Calculated properties

When Hg1 Pt2 Sn4 (space group R-3m, no. 166) is calculated with hybrid DFT (HSE06), the computed band gap is 0.00 eV.
We ran DFT-PBEsol on Al6 Co1 (space group R-3m, no. 166) (AFM, alternating (11-20) planes) (remark: doubtful: differences from other cells or methods may come from unequal k-meshes, smearings or other settings) and found that its total energy with respect to the ferromagnetically initialised solution is 19.03 meV per Co atom.
We ran DFT-PBEsol on Al1 Fe6 Sn1 (space group P4/mmm, no. 123) and found that its magnetization M is 1.47 μB/atom.
When Mo2 N2 Si1 W1 (space group P4mm, no. 99) is calculated with hybrid DFT (HSE06) (remark: doubtful: it includes the strain energy of another functional's geometry), the formation energy is -0.07 eV/atom.
When Co1 Hf4 Ru3 (space group Pmmm, no. 47) (-0.5% (001) biaxial strain) is calculated with DFT (LDA), the magnetization M is 0.00 μB/atom.
When Na2 S4 Si1 Zn1 (space group I-4, no. 82) (at 2 gigapascals) is calculated with hybrid DFT (HSE06), the average electron effective mass is 0.29 m0.
When As1 B3 P2 (space group P3m1, no. 156) is calculated with DFT (LDA), the hole effective mass m_h* harmonically averaged over directions is 0.269 m0.
When Ag4Co (space group Ibam) (+1.5% uniaxial strain along [100]) is calculated with EAM (force field), the elastic strain energy is 0.625 meV per atom and the uniaxial normal stress (compression negative) is 0.793 GPa.
When Ca1 In7 Ir2 (space group I4/mmm, no. 139) is calculated with DFT-PBEsol (remark: without LO-TO splitting), the ω_max(Γ) is 210 cm^-1.
We ran DFT (r2SCAN) on NaCl-type hafnium monocarbide and found that its near-Fermi-level density of states (DOS, window half-width ≈ 0.2 eV) is 0.116 states/eV per atom.
We ran DFT (r2SCAN) on B4 Ta3 Ti1 (space group Pmm2, no. 25) (ε_[001] = -1.2%, uniaxial) and found that its near-Fermi-level density of states (DOS, window half-width ≈ 0.2 eV) is 0.235 states/eV per atom, its elastic strain energy is 2.601 meV per atom and its uniaxial normal stress (compression negative) is -6.368 GPa.
When Ni1 Si2 Ti1 V2 (space group R-3m, no. 166) is calculated with DFT (r2SCAN) (remark: doubtful: the average over energy may be far from the value at the Fermi level itself, and can even change the other way), the near-Fermi-level density of states (DOS, window half-width ≈ 0.2 eV) is 0.812 states/eV per atom.
Experiment gives unstrained Bi4 Li1 Nb3 O14 (C2/c) a band gap of 3.0 eV. When Bi4 Li1 Nb3 O14 (space group C2/c, no. 15) (under +1.5% shear between [001] and [010]) is calculated with DSH+SOC, the computed direct band gap is 4.548 eV.
We ran MS0 on Hf2 N2 Se1 (space group P6₃/mmc, no. 194) (-1.6% (0001) biaxial strain) and found that its average electron effective mass is 0.41 m0.
When Cd5 Ni1 O6 (space group P31m, no. 157) is calculated with DFT-PBEsol, the ρ is 6.539 g cm⁻³, the mean nearest-neighbour (NN) spacing is 2.060 Å, the a is 6.138 Å, the cell parameter along the c axis is 5.578 Å and the mean distance d_avg of the 4 nearest atoms from the Ni site is 1.902 Å.
When GdAu2Si2 (space group P4/nmm) is calculated with DFT (r2SCAN), the magnetization M is 1.41 μB/atom.